{"compound": "the reaction H2* + F* → HF* + H* on Ru(0001) precovered with 11.8 F per nm²", "system": "1.02 nm² cell", "method": "harmonic transition-state theory on optB88-vdW//rev-vdW-DF2", "remark": "the same calculation in rev-vdW-DF2 missed its lab check on clean surfaces' barriers; an adsorbed state may be short-lived", "common logarithm of the rate constant of the back reaction in s⁻¹ per site, at 300 °C and unit coverages": -2.1}